Computed values

[MS-PBEl] Au3Ba2Si [#25], Si_Au⁰ (next to 3 Au), 24-atom cell: electronic DOS in a window of about ±0.4 eV centered on the Fermi energy = 0.532 states/eV per atom
[r2SCAN] O4PbSr3 [#221]: direction-averaged hole mass m_h (harmonic mean) = 0.186 m₀